When a freestanding 0.8-nm-thick (100)-oriented thin film of CuAl2 (space group I4/mcm) (8 atomic layers, both faces Al-terminated and cut 1.09 Å above the next Al layer, with 3.5 Cl atoms/nm² adsorbed in an ordered layer on the top face) is calculated with DFT-r2SCAN, the Cl height above the topmost atom of the film is 2.07 Å and the d_min(Cl_ads–Al) is 2.12 Å. We ran DFT-r2SCAN on a free-standing 0.67 nm thick (010) film of NiSi (space group Pnma) (4 atomic layers, with 3.5 Cl atoms/nm² adsorbed in an ordered layer on the top face) and found that its Cl height above the topmost atom of the film is 1.96 Å and its d_min(Cl_ads–Si) is 2.10 Å.